Calculated properties

aqueous [Fe(C5H7O2)(OH)(H2O)3], octahedral, quintet, ligand bound by 2 carbonyl O; ligand, in any protonation state: acetylacetonate
functional: B3LYP-D4/C-PCM with 12 explicit outer waters
mean Fe–O bond length to the ligand's carbonyl group: 2.088 Å
mean Fe–O(hydroxo) distance: 2.007 Å
average Fe–O_w bond distance: 2.265 Å
total number of HBs donated to the outer solvating waters: 6
number of hydrogen bonds accepted from outer-sphere water molecules: 6